At the HSEsol level, a (11-20)-oriented surface of trigonal RuNi (P3m1, trigonal) (5.2 Å slab) shows a computed band gap of 0.00 eV.
At the vdW-DF-cx level, a neutral yttrium vacancy defect (VY) in orthorhombic SrYCuS3 (Cmcm, orthorhombic) (pure-element reservoirs, 36-atom supercell) (remark: doubtful: it includes the strain energy of another functional's geometry) shows a formation energy of 8.34 eV.
According to DFT (r2SCAN), monoclinic Li12Cu3Se2Br13 (Cm, monoclinic) (distant pair) has a lattice constant a of 6.940 Å, a lattice constant b of 12.31 Å, a lattice constant c of 17.15 Å and a shortest distance between the two Se atoms of 7.177 Å.
At the DFT (LDA) level, Au substituting for Zn in Ir3Zn2 (R-3m) (1 in 14) shows a density of states within about 0.4 eV of the Fermi level of 0.741 states/eV per atom.
According to MEAM (force field), a (001)-oriented surface of monoclinic MnFe3Ni2 (C2/m, monoclinic) (15.6 Å slab) has a surface energy of 2.07 J/m².
According to AM05, Cu substituting for Mn in Heusler Co2MnGa (Fm-3m) (1 in 8) has a density of states within about 0.4 eV of the Fermi level of 0.797 states/eV per atom, a spin polarisation near the Fermi level of 32.84 %, a net spin moment of the cell of 30.9 μB and a largest spin moment on one atom of 2.748 μB.
According to PET-OMat-S (machine-learned potential), orthorhombic Na2PtTe2 (Cmc2_1, orthorhombic) has a volume of 28.3 Å³ per atom.
At the vdW-DF-cx level, orthorhombic YAlO3 (Imma, orthorhombic) (remark: doubtful: it includes the strain energy of another functional's geometry) shows a formation energy of -3.67 eV per atom. Experiment gives YAlO3 (perovskite, Pnma) a formation enthalpy of -1813.4 kJ/mol (298 K).
According to DFT (r2SCAN), gallium incorporated on the germanium sublattice (GaGe) in rock-salt ThGe (1 in every 16 substituted) has a substitution energy of 1.25 eV.
According to rVV10, trigonal TiPt4Se8Te2 (P3m1, trigonal) has a lattice constant a of 3.852 Å and a lattice constant c of 27.00 Å.
At the WC level, a (100)-oriented surface of tetragonal CdZn4O5 (I-4, tetragonal) (14.7 Å slab) (remark: doubtful: it includes the strain energy of another functional's geometry) shows a surface energy of 1.64 J/m².
At the DFT (r2SCAN) level, a neutral bismuth vacancy defect (VBi) (next to 3 Au and 3 Cu) in trigonal AuCu3Sn2Bi2 (P3m1, trigonal) (32-atom host supercell) shows a density of states within about 0.4 eV of the Fermi level of 0.395 states/eV per atom.
According to r2SCAN+D3(BJ)-ATM, a neutral aluminum vacancy defect (VAl) in tetragonal Y3Al2 (P4/mbm, tetragonal) (30-atom host supercell, Y-rich regime) has a formation energy of 0.89 eV.
According to DFT (PBEsol), scandium incorporated on the titanium sublattice (ScTi) in cubic TiMoMn4 (F-43m, cubic) (1 in every 4 substituted) has a substitution energy of 0.63 eV.
At the DFT (PBEsol) level, bismuth incorporated on the antimony sublattice (Bi_Sb) in monoclinic VSbO5 (C2/c, monoclinic) (1 in every 4 substituted) shows a substitution energy of 2.27 eV.
According to hybrid DFT (HSE06), tantalum incorporated on the yttrium sublattice (TaY) in alpha-YC2 (1 in every 8 substituted) has a density of states within about 0.4 eV of the Fermi level of 0.208 states/eV per atom.
At the MACE-MPA-0 (machine-learned potential) level, tetragonal Mg8In6AlCd (I4/mmm, tetragonal) shows a shear modulus (Hill average) of 13.33 GPa, a Young's modulus (Hill average) of 36.03 GPa, a highest zone-centre vibration of the computed cell of 207.2 cm⁻¹, an energy of mixing from Mg4In3Cd and Mg4In3Al in the P4/mmm structure of 3.802 meV/atom, a Poisson's ratio (Hill average) of 0.351 and a longitudinal speed of sound in a polycrystal of 3.534 km/s.
At the DFT (PBEsol) level, rhombohedral La2Y2Zn3Ga (R3m, rhombohedral) shows a volume of 23.7 Å³ per atom.
According to DFT (r2SCAN), the (10-10) surface of AuCrTe2 (R-3m) (6.8 Å film) has a net magnetic moment of 0.81 μB per atom.
At the hybrid DFT (HSE06) level, neutral antisite manganese on the palladium sublattice (MnPd) (site 1 of 4) in tetragonal Sc2MnPd9 (P4/mmm, tetragonal) (pure-element reservoirs, 24-atom supercell) (remark: doubtful: it includes the strain energy of another functional's geometry) shows a formation energy of -0.72 eV.
According to SG4, a (100)-oriented surface of tetragonal ZrRhCuSi2 (I-4m2, tetragonal) (5.6 Å slab) (remark: doubtful: it includes the strain energy of another functional's geometry) has a surface energy of 2.44 J/m².
According to DFT (PBEsol), a neutral titanium vacancy defect (VTi) in tetragonal TiTe (I4_1md, tetragonal) (36-atom host supercell, Te-rich regime) has a formation energy of 0.02 eV.
According to hybrid DFT (HSE06), the (110) surface of HfZr2Cu (P4/mmm) (11.1 Å film) has a density of states within about 0.2 eV of the Fermi level of 0.920 states/eV per atom.
According to DFT (r2SCAN), a (110)-oriented surface of cubic BaSrPdAg (F-43m, cubic) (10.8 Å slab) (remark: doubtful) has a density of states within about 0.2 eV of the Fermi level of 0.682 states/eV per atom.